{"formula": "GaAl2P3", "sg": "P3m1", "xc": "HSEsol", "computed band gap [eV]": 2.1}
{"formula": "Rb4HCl3", "sg": "Cmmm", "case": "at 6 GPa", "xc": "TASK", "computed band gap [eV]": 6.2}
{"formula": "tetragonal Co4Ga3Ge", "sg": "P4/mmm", "case": "under uniaxial strain of +1% in the [110] direction, other dimensions fixed", "xc": "HSE06", "computed band gap [eV]": 0.0}
{"formula": "HfTiNS", "sg": "R3m", "xc": "HISS", "computed band gap [eV]": 0.0}
{"formula": "orthorhombic Sc4Se3SCl4", "sg": "Fmm2", "xc": "HSE06+D3", "computed band gap [eV]": 2.5}
{"formula": "orthorhombic Ta2Al", "sg": "Cmcm", "xc": "PBEsol", "computed band gap [eV]": 0.0, "lab value": "Ta2Al (P42/mnm): band gap 0 eV (metallic, no gap)"}
{"formula": "alpha-quartz silicon(IV) oxide", "sg": "P3_221", "case": "at p = 4.5 GPa", "xc": "M06-SX", "computed band gap [eV]": 8.7, "lab value": "SiO2 (quartz, P3121) at ambient pressure: band gap 9.0 eV (approximate)"}
{"formula": "AlNbO4", "sg": "F-43m", "xc": "r²SCAN", "computed band gap [eV]": 5.4}